Computed values

r2SCAN+rVV10 with HSE06 band edges predicts that F on a lattice site in trigonal Te (remark: this method missed its lab check) has a most positive stable charge state of 1 e and a q_min (lowest stable charge state) of -1 e.
DD-RSH-CAM gives Ti in an interstitial position in HfO₄Zr [Cmmm] (remark: a lower state may be missing; a further charge may be stable; this method missed its lab check) a most positive stable charge state of 4 e.
r2SCAN with HSE06 band edges predicts that an In dopant on a Si site in β-N₄Si₃ [P6₃/m] (remark: a further charge may be stable; this method missed its lab check) has a most positive stable charge state of 0.00 e.
r2SCAN with HSE06 band edges predicts that Fe in an interstitial position in HfO₂ [P4₂/nmc] (remark: a lower state may be missing; a further charge may be stable) has a most positive stable charge state of 6 e and a q_min (lowest stable charge state) of 0.00 e.